Calculated properties

| crystal | symmetry | functional | remark | E_form [eV atom⁻¹] |
|---|---|---|---|---|
| Pb3HfTi2O9 | Cm | SevenNet-l3i5+D3(BJ) (machine-learned potential) | - | -2.45 |
| Au3Pd5Sn8 | Pm | PBE | doubtful: it includes the strain energy of another functional's geometry | -0.29 |
| Li6CuAl | P-6m2 | PET-OMAD-S (machine-learned potential) | - | 0.00 |
| TaWSe4 | Cmmm | rSCAN | doubtful: it includes the strain energy of another functional's geometry | -0.40 |